r²SCAN+rVV10//rev-vdW-DF2 gives the reaction ring-C6* → chain-C6* on Mo(321) (chain-C6: a chain of bare carbon atoms, ring-C6: a ring of bare carbon atoms) (remark: the same calculation in rev-vdW-DF2 missed its lab check) an E$_{a}$ from the adsorbed reactant of 0.48 eV.

optB88-vdW//rev-vdW-DF2 gives C–H bond cleavage in EtCpH* to give (EtCp)* and H* over Rh(211) (EtCpH: 1-ethylcyclopentadiene) (remark: the same calculation in rev-vdW-DF2 missed its lab check) an E$_{a}$ from the adsorbed reactant of 0.65 eV and an apparent activation barrier, referenced to the gas-phase reactant of -2.28 eV.

RPBE//rev-vdW-DF2 predicts that the elementary step N2H4* → 2 NH2* over Ru(0001) in the presence of 2.5 coadsorbed acac ligands per nm² (1.59 nm² cell, acac: acetylacetonate) has an E$_{a}$ from the adsorbed reactant of 0.55 eV and a reverse barrier height, E$_{b}$,rev, from products at infinite separation on the surface of 1.77 eV.

optB88-vdW//rev-vdW-DF2 predicts that Ti(HN(CH$_{3}$)$_{2}$)(NH$_{2}$)* → Ti(NH$_{2}$)* + HN(CH$_{3}$)$_{2}$* on the N/Ti-terminated TiN(100) surface (remark: the same calculation in rev-vdW-DF2 missed its lab check) has an E$_{a}$ from the adsorbed reactant of 0.97 eV.

rev-vdW-DF2 predicts that the reaction CH3* → CH2* + H* on Si-terminated C54-TiSi2(111) (remark: this method missed its lab check) has an E$_{a}$ from the adsorbed reactant of 0.87 eV.

rev-vdW-DF2 gives the reaction Ir(EtCp)(chd)* → Ir(cyclo[C(CHCH3)CHCHCHCH])(chd)* + H* on Ir(211) precovered with 7.7 O per nm² (1.82 nm² cell, chd: 1,3-cyclohexadiene) (remark: this method missed its lab check on clean surfaces' barriers; DFT didn't follow the whole path) an E$_{a}$ from the adsorbed reactant of 0.63 eV and an apparent activation barrier, referenced to the gas-phase reactant of -1.31 eV.

rev-vdW-DF2 predicts that the reaction Al(CH3CH(CH2)CH3)3Cl* → Al(CH3CH(CH2)CH3)3* + Cl* on Al-terminated RuAl(100) (remark: this method missed its lab check) has an E$_{a}$ from the adsorbed reactant of 0.85 eV.

r²SCAN+rVV10//rev-vdW-DF2 predicts that loss of one F atom from adsorbed SiF$_{2}$CH$_{3}$ to the surface, forming SiFCH$_{3}$* and F*, on Si-terminated NbSi$_{2}$(10-12) (remark: the same calculation in rev-vdW-DF2 missed its lab check) has an E$_{a}$ from the adsorbed reactant of 0.54 eV.